crystal & space group & case & method & remark & result \\
\hline
Rh3Au2In8 & Cmmm & 197Au Mössbauer spectrum & r2SCAN & - & quadrupole splitting (Au) 0.33 mm/s; field gradient Vzz (Au) 3.10 ×10²¹ V/m²; field gradient's asymmetry (Au) 0.01 \\
Fe$_{10}$Al$_6$B & P$\bar{3}$1m & - & r²SCAN with spin–orbit coupling & - & orbital moments (spins along c, Al) -0.003 μB; orbital moments (spins along c, B) -0.002 μB; orbital moments (spins along [1 −1 0], Al) -0.002 μB; orbital moments (spins along [1 −1 0], B) -0.002 μB \\
amorphous Mg54La46 & - & - & r2SCAN & a learned potential made the glass & Young's modulus 29.846 GPa \\
Mg$_3$TiPt$_2$ & Fd$\bar{3}$m & - & r2SCAN & - & field gradient Vzz (Pt) -3.86 ×10²¹ V/m²; field gradient's asymmetry (Pt) 0.00 \\
MnPd$_5$ & P$\bar{6}$2m & - & PBEsol & - & resistivity at 300 K (a) 13 μΩ cm; resistivity at 300 K (c) 17 μΩ cm \\
Eu$_3$Al$_2$Ge$_4$ & C2/m & - & r²SCAN+U & - & Curie Weiss temperature 1.8 K \\
Nb4AlC3 & P63/mmc & - & HSE06 with spin–orbit coupling & - & undoped conductivity over relaxation time (c, 300 K) 93 ×10¹⁸ per Ω m s; undoped conductivity over relaxation time (c, 600 K) 95 ×10¹⁸ per Ω m s; undoped conductivity over relaxation time (c, 900 K) 97 ×10¹⁸ per Ω m s \\
ScIr$_2$Ga$_3$ & Cmcm & - & r2SCAN & - & quadrupole coupling size (Ir) 329 MHz; highest NQR line (Ir) 173 MHz \\
Ni$_2$Au$_2$In & P4/mbm & 197Au Mössbauer resonance & r2SCAN & - & quadrupole splitting (Au) 2.07 mm/s; field gradient Vzz (Au) 18.6 ×10²¹ V/m²; field gradient's asymmetry (Au) 0.55 \\
RbV(HPO$_3$)$_2$ & Cmc2$_1$ & - & r²SCAN+U & - & rms displacement at 298 K (O, a) 0.103 Å; rms displacement at 298 K (O, b) 0.103 Å; rms displacement at 298 K (O, c) 0.135 Å \\
CrFe$_4$Co & P4/mmm & - & r²SCAN with spin–orbit coupling & - & orbital moments (spins along c, Cr) -0.003 μB; orbital moments (spins along a, Cr) -0.008 μB \\
cubic C(110)/cubic LiZnN(110) junction & - & - & r²SCAN+rVV10 & - & work of separation 2.97 J/m²; interface dipole 2.89 eV \\